Simulation summary

- the gas-phase dissociative ionization e⁻ + InMeI → InMe⁺ + I + 2 e⁻: B2GP-PLYP-D3(BJ)//ωB97X-D3(BJ) (remark: not checked against measurements) thermochemical reaction threshold ΔE(0 K) 9.01 eV
- an O vacancy with added H near the interface of amorphous HfO2 on monolayer WSe2, 2.0 Å into the amorphous HfO2 from interface 1: TASK (remark: one site in one model; shallow levels aren't counted; the passivant doesn't stay bonded at the defect; a nearby site is lower; a lower state of another sort isn't counted; includes a wider rearrangement of the stack) lowest-energy charge state when the Fermi level lies at the monolayer WSe₂ valence-band edge 3 e, stable charge state with the Fermi level at the conduction band minimum of monolayer WSe₂ 1 e
- HI adsorbed on hydroxylated monoclinic HfO2(-111), with 2.3 terminal OH and 2.3 bridging OH per nm², coverage 0.76 per nm², reacted: split into I (on Hf) and H (on O), 1 I-H bond opened: r2SCAN+rVV10 (remark: not checked against measurements; other products may be lower) adsorption energy of the reacted state relative to the gas-phase molecule (negative if exothermic) -1.68 eV
- clean TiN(100), reaction SiMe2(tBu)(NMe2) → SiMe2(tBu)* + NMe2* (SiMe2(tBu)(NMe2) = (tert-butyl)(dimethylamino)dimethylsilane), 1.16 nm² cell, gas at 10 Pa: transition-state theory on optB88-vdW//r2SCAN+rVV10 (remark: r2SCAN+rVV10 missed its lab check on sticking probabilities) kB T² d ln k/dT for the reaction from the adsorbed state at 250 °C 1.54 eV, log10 of the rate constant from the adsorbed state in s⁻¹ at 250 °C -1.9, log10 of the reverse rate constant in s⁻¹ at 250 °C 1.8, log10 of the gross forward rate per site in s⁻¹ at 250 °C, not corrected for the reverse reaction -8.0
- an isolated pair of neutral Hf and Ta atoms, lowest electronic state found, relative to the separate atoms: scalar-relativistic ωB97M-V (remark: not checked against measurements) V(r = 0.4 Å) 9983.5 eV, V(r = 0.45 Å) 6949.0 eV, V(r = 0.5 Å) 4897.8 eV, V(r = 0.6 Å) 2497.4 eV, V(r = 0.7 Å) 1332.0 eV, V(r = 0.8 Å) 749.7 eV
- second intermediate in the aqueous cleavage of the Si-Si bond of Si(OH)2-Si on an edge of a ten-atom cage cut from silicon and capped with H, as on a (100) face (a cluster model of silicon) by HF, 3 further explicit waters, etchant at 1 mol/L, associative path; at this point: with the bond broken and a new group on the center: B3LYP-D4/C-PCM silicon–silicon separation along the bond to the leaving group 4.148 Å, silicon–fluorine distance in the new bond 1.627 Å, angle subtended at the central atom by the added group and the leaving group 97 degrees
- InGaZnO₄ (space group P2/m), (V_O + V_Ga) complex, with its cations ordered, on the O site with 2 Ga + 2 Zn neighbours at a mean 1.99 Å, net spin 1 μB at charge +2 and 2 μB at charge +1, in a metastable form at charge +2: DD-r2SCAN + one-dimensional multiphonon theory with HSE06 coupling (remark: may be a broken-symmetry spin state; one charge is never the lowest (negative U); other routes probably dominate; such values missed their lab check badly, and real capture can be far faster) direct nonradiative multiphonon hole capture cross section at T = 300 K, initial charge state +1 3.5e-20 cm²
- Al_Cu substitutional defect in amorphous Cu₅₀Ta₅₀, mean over sites: PBEsol on r2SCAN geometries (remark: not checked against measurements; a learned potential made the glass; only 2 sites gave a value) energy of substitution with Al and Cu chemical potentials taken from the bulk elements -0.54 eV
- the aqueous equilibrium [AuCl2(H2O)2]⁺ ⇌ [AuCl2(OH)(H2O)] + H⁺: ωB97M-V/SMD//B3LYP-D4 with 12 explicit outer waters plus a DLPNO-CCSD(T) correction found without them (remark: the same calculation in ωB97M-V/SMD missed its lab check; the method's mean absolute error on like measurements is 1.9 log units) −log₁₀ Ka (T = 25 °C) -0.1
- H2O adsorbed on Co/Si-terminated CoSi(100): RPBE//rev-vdW-DF2 (remark: the same calculation in rev-vdW-DF2 missed its lab check) E_ads (negative if bound) -0.30 eV
- Os (space group P6₃/mmc), I3 stacking fault, also called T2, on the (0001) plane: RPBE on r2SCAN geometries (remark: not checked against measurements) planar fault energy 879 mJ/m²
- clean p(2×2)-reconstructed Si(100) surface with asymmetric dimers, reaction Ge2H6 → GeH2(GeH3)* + H*, 1.18 nm² cell: r2SCAN+rVV10 (remark: this method missed its lab check on barriers; a lower path may exist) Ea from the adsorbed state 0.19 eV, energy of the transition state with respect to the separated reactants -0.52 eV
- MoO₂(OH)-OMoO₂OH + HF₂⁻ + NH₄⁺ reaction (aqueous, Mo-O cleavage, MoO₃ cluster model), 3 further explicit waters, etchant at 1 mol/L, its parts already together, a path on which the metal first binds the new group: LC-ωPBE-D3(BJ)/SMD//B3LYP-D4 (remark: this method missed its lab check; includes the metal's uptake of water; the metal may hold too few waters; forms with a further bridge, which can be much lower, were left out) Gibbs free energy of association of the separated reactants into the reactant complex at 25 °C -1.0 kJ mol⁻¹, Gibbs free energy of the first transition state (Mo-F bond formation and H transfer) relative to the separated reactants at 25 °C 16.3 kJ mol⁻¹, free energy at 25 °C of the intermediate with the bond unbroken and a new non-aqua ligand on the metal centre, relative to the isolated reactants -4.5 kJ mol⁻¹, ΔGPC relative to isolated reactants (T = 25 °C) 8.2 kJ mol⁻¹
- β-Si₃N₄, (V_N + C_Si) complex, charge -2, spin 1/2, on the N site with 3 Si at a mean 1.74 Å, about C1 symmetry, nucleus: N with 2 Si at 1.62 Å, 2.71 Å from the atom with the most spin: DD-PBE0 on HSE06 geometries a_iso(¹⁴N) 8.68 MHz, ¹⁴N dipolar HFCC A_dip (A∥ = A_iso + 2A_dip) 0.96 MHz, CQ(¹⁴N) 0.96 MHz, spin-up minus spin-down electron count in the atom's Voronoi cell 0.023 electrons
- HfZrO4 (space group Pc), N on O's site next to a vacancy of O, polar orthorhombic phase, Hf and Zr in alternate (001) planes, charge +3, on the O site with 2 Hf at 2.04 to 2.14 Å and 1 Zr at 2.17 Å and the O site with 2 Zr at 2.03 to 2.16 Å and 1 Hf at 2.13 Å, atom: O with 1 N at 1.51 Å, 1 Hf at 2.15 Å and 2 Zr at 2.18 to 2.23 Å, 1.5 Å from the defect: HSE06 ΔSCF on r2SCAN geometries (remark: such values missed their lab check) oxygen 1s core-electron binding energy minus its value at the same site in the defect-free lattice 2.72 eV, O 1s core-level binding energy shift relative to the average over O sites in the perfect crystal 2.49 eV
- nonpolar o-phase (Pbcn) ZrO₂ (111) film with 5 layers of metal ions and vacuum on both sides, indexed on a 5.0 × 5.6 × 5.2 Å cell, with 2 × (O replaced by NH) on each face per 48 Å² cell: PBEsol on r2SCAN+rVV10 geometries (remark: not checked against measurements; the Pbcn crystal isn't quite a minimum; it may have no barrier to the lower form; only metastable) γ_surf (mean of both faces, relative to the crystal and free NH3 and H2O at 0 K) 1.99 J/m^2, formation energy relative to bulk monoclinic P21/c and gas-phase NH₃ and H₂O at 0 K 759.5 meV per cation, energy per O-to-NH exchange on the clean film by reaction with NH₃ and loss of H₂O (products minus reactants) 1.134 eV
- amorphous SiO2 with 4.1 OH per nm², N atom (in a molecule with no bond to the surface; bonded to H, C and Si) of intact adsorbed SiH2(NHtBu)2, coverage 0.69 per nm²: HSE06 ΔSCF on r2SCAN+rVV10 geometries (remark: not checked against measurements; one small patch, and a learned potential made the glass; the surface is metastable, as it has a lower form) core-level N 1s binding-energy shift (relative to N bonded to H, C and Si in gaseous SiH2(NHtBu)2) -0.12 eV
- B4 ZnO, Sb_Zn defect: r2SCAN with HSE06 band edges (remark: an unsure finite-size correction; the host's gap may be too narrow) E(+3/+2) - E_VBM 1.03 eV, E_CBM - E(+3/+2) 1.51 eV
- gas-phase dissociative ionization e⁻ + CuCl(C2Me2) → CuCl⁺ + MeC≡CMe + 2 e⁻, C2Me2: 2-butyne: ωB97M-V//ωB97X-D3(BJ) (remark: not checked against measurements) thermochemical reaction threshold ΔE(0 K) 11.73 eV
- dissociative electron attachment to gas-phase HfF₂(OH)₂ yielding HfF(OH)₂⁻ + F: CCSD(T)//ωB97X-D3(BJ) (remark: not checked against measurements) thermochemical reaction threshold ΔE(0 K) 6.17 eV
- gas-phase reaction Nb(OEt)5 → NbH(OEt)4 + MeCHO: PBE0-D3(BJ) (remark: not checked against measurements; the saddle lies below the separated products) ΔH‡ (298 K), one step 170.3 kJ mol⁻¹, one-step activation entropy at 298 K and 1 bar -6 J/(mol K)
- gas-phase reaction BMe2(NH2) → BMe(NH2) + Me: r2SCAN-D4//PBE0-D3(BJ) (remark: not checked against measurements) bond dissociation enthalpy, ΔH_298 400.4 kJ mol⁻¹
- Pca2₁ HfO₂ with 18.8% Lu on cation sites, compensated by vacancies on 4.69% of O sites, stress-free, one quasi-random Hf26Lu6O61 cell: DFT-r2SCAN (remark: not checked against measurements; the polar phase is strongly distorted; a more distorted form of the stress-free polar phase is lower) average high-frequency dielectric constant ε∞ 4.52
- diffusion of subsurface N toward the Al/Sc-terminated Al₃Sc(111) surface, the most weakly bound atom of an adsorbed layer of 4.6 N atoms/nm² (4 per cell), with the others left on the surface, from its most stable site up to 2.15 Å deep to that on the surface: RPBE on rescaled rev-vdW-DF2 geometries (remark: not checked against measurements) overall barrier height excluding zero-point energy 0.66 eV
- WSi₂ (space group I4/mmm), vacancy-assisted lithium migration, on Si's site, paired with a vacancy of Si: PBEsol on r2SCAN geometries (remark: not checked against measurements; activation energies built on it missed their lab check) in-plane migration barrier, (001) plane 0.43 eV, upper limit on the migration energy for diffusion in all three dimensions 2.08 eV, highest saddle-point energy for solute jumps, relative to the most stable solute–vacancy pair 0.30 eV
- gaseous [InMe2(OtBu)]2: PBE0-D3(BJ) distance from the central In to the ligand C atom 2.150 Å, distance from the central In to the ligand O atom 2.166 Å, intrinsic atomic orbital charge on the central In 1.04 e, q(In) of the central atom from Bader analysis 1.47 e, M···M distance (M = central atom) 3.397 Å
- P/NiSi(111) adlayer system with atomic P on the mixed Ni/Si termination, 1.16 nm² cell: rev-vdW-DF2 work function at a coverage of 7.8 per nm² 5.16 eV, average net Bader charge on each adsorbate at 7.8 nm^-2 -0.61 e, work function at a coverage of 10.4 per nm² 4.96 eV, average net Bader charge on each adsorbate at 10.4 nm^-2 -0.53 e, work function at a coverage of 13.0 per nm² 4.80 eV, average net Bader charge on each adsorbate at 13.0 nm^-2 -0.35 e
- pseudomorphic Zr film on W(100), 1 monolayer: r2SCAN+rVV10 (remark: the slab's magnetism may be an artefact) electron work function 4.12 eV, shortest bond from the contact layer to a substrate W atom 2.84 Å, Bader charge per atom in the first layer 0.81 e, unsigned Hirshfeld spin moment per atom in the outermost layer 0.01 Bohr magnetons, surface d-band center vs. EF, top layer 1.32 eV
- decomposition of chemisorbed or physisorbed Al(C₂H₅)₂Cl to surface-bound Al(C₂H₅)₂ and Cl on Al/Ni-terminated NiAl(110): RPBE//rev-vdW-DF2 (remark: no saddle was found on the path) ΔE_max of the proposed path vs. adsorbed reactant 0.34 eV, energy of the highest point on the proposed path relative to the gas-phase reactant 0.10 eV
- a-Al₂O₃ with a surface OH coverage of 7.2 per nm², reaction O-H* + MoO2Cl2 → O-MoO2Cl* + HCl at a full inhibitor layer of 1,3-diisopropylimidazol-2-ylidene (bound by IiPr → IiPr*; 0.9 per nm²), 1.11 nm² cell: r2SCAN+rVV10 (remark: one patch of a glass that a learned potential made; the slab has a lower form) reacting H–Cl bond distance at the saddle point 1.53 Å, reacting Mo–O bond distance at the saddle point 1.88 Å, reacting O–H bond distance at the saddle point 1.24 Å, reacting Mo–Cl bond distance at the saddle point 2.94 Å
- NiCl2(10-14), reaction Ni* + CO(g) → Ni(CO)* at a top Ni atom (originally bonded to 5 Cl), 1.44 nm² cell: HSE06-D3(BJ)//r2SCAN+rVV10 (remark: not checked against measurements) ΔE of ligand uptake -0.54 eV
- step acac → CH₃C(O)CHC(CH₂)O + H with all species adsorbed on nickel (111), acac: acetylacetonate: harmonic transition-state theory on optB88-vdW//rev-vdW-DF2 (remark: the same calculation in rev-vdW-DF2 missed its lab check on barriers) log10 of the rate constant of the forward reaction in s⁻¹ at 200 °C 7.0, log10 of the rate constant of the forward reaction in s⁻¹ at 300 °C 8.2, log10 of the rate constant of the forward reaction in s⁻¹ at 400 °C 9.0, log10 of the reverse rate coefficient in s⁻¹ per surface site at 300 °C, for unit coverages of the reacting species 7.2